Within B2GP-PLYP-D3(BJ)//ωB97X-D3(BJ), the gas-phase dissociative ionization e⁻ + Mo(NtBu)2Cl → Mo(NtBu)Cl⁺ + NtBu + 2 e⁻ (remark: not checked against measurements; spin-contaminated) is found to have a thermochemical onset at 0 K of 12.19 eV.
Within B2GP-PLYP-D3(BJ)//ωB97X-D3(BJ), the gas-phase dissociative ionization e⁻ + IrCp(CO)(NH3) → IrCp(NH3)⁺ + CO + 2 e⁻ (remark: not checked against measurements) is found to have a thermochemical onset at 0 K of 8.77 eV.
the gas-phase dissociative electron attachment e⁻ + Hf(NH2)(NMe2)2 → Hf(NH2)(NMe2) + NMe2⁻ was studied in B2GP-PLYP-D3(BJ)//ωB97X-D3(BJ) (remark: not checked against measurements), where its thermochemical onset at 0 K equals 3.36 eV.
the gas-phase dissociative electron attachment e⁻ + VO(OiPr)3 → VO(OiPr)2⁻ + OiPr was studied in r²SCAN-D4//ωB97X-D3(BJ) (remark: not checked against measurements), where its thermochemical onset at 0 K equals 2.96 eV.
Within B2GP-PLYP-D3(BJ)//ωB97X-D3(BJ), dissociative electron attachment to gas-phase SOF₂ yielding SF₂⁻ + O (remark: not checked against measurements) is found to have a thermochemical onset at 0 K of 3.87 eV.
Within CCSD(T)//ωB97X-D3(BJ), dissociative electron attachment to gas-phase SiH₂FBr yielding SiHFBr⁻ + H (remark: not checked against measurements) is found to have a thermochemical onset at 0 K of 1.75 eV.
the gas-phase dissociative ionization e⁻ + AsHPh → AsPh⁺ + H + 2 e⁻ was studied in ωB97M-V//ωB97X-D3(BJ) (remark: not checked against measurements), where its thermochemical onset at 0 K equals 10.60 eV.
Within CCSD(T)//ωB97X-D3(BJ), dissociative electron ionisation of isolated InF₃(CO) (products: InF₃, CO⁺, 2 e⁻) (remark: not checked against measurements) is found to have a thermochemical onset at 0 K of 14.48 eV.
Within ωB97M-V//ωB97X-D3(BJ), the gas-phase dissociative electron attachment e⁻ + InMe(SH) → In(SH) + CH3⁻ (remark: not checked against measurements) is found to have a thermochemical onset at 0 K of 0.80 eV.
Within ωB97M-V//ωB97X-D3(BJ), the gas-phase dissociative electron attachment e⁻ + SiH2(NHtBu)2 → SiH2(NHtBu)⁻ + NHtBu (remark: not checked against measurements) is found to have a thermochemical onset at 0 K of 3.19 eV.
the gas-phase electron-impact dissociative ionization e + SiH₂=NH → H⁺ + SiHNH + 2e (parent molecule: silanimine) was studied in r²SCAN-D4//ωB97X-D3(BJ) (remark: not checked against measurements), where its thermochemical onset at 0 K equals 16.83 eV.
Within r²SCAN-D4//ωB97X-D3(BJ), the gas-phase dissociative electron attachment e⁻ + MoFCl2 → MoFCl + Cl⁻ (remark: not checked against measurements) is found to have a thermochemical onset at 0 K of 0.56 eV.
Within CCSD(T)//ωB97X-D3(BJ), dissociative electron attachment to gas-phase SiH₂(OH)₂ yielding SiH(OH)₂⁻ + H (remark: not checked against measurements) is found to have a thermochemical onset at 0 K of 2.91 eV.
Within ωB97M-V//ωB97X-D3(BJ), the gas-phase dissociative electron attachment e⁻ + BCl2(NMe2) → BCl2⁻ + NMe2 (remark: not checked against measurements) is found to have a thermochemical onset at 0 K of 4.00 eV.
Within PBE0-D3(BJ)//ωB97X-D3(BJ), the reaction Si(OH)₄(g) + e⁻ → Si(OH)₃⁺(g) + OH⁻(g) + e⁻ (remark: not checked against measurements) is found to have a thermochemical onset at 0 K of 10.86 eV.
the gas-phase reaction e + RhF₅ → RhF₄ + F⁺ + 2e was studied in PBE0-D3(BJ)//ωB97X-D3(BJ) (remark: not checked against measurements), where its thermochemical onset at 0 K equals 18.88 eV.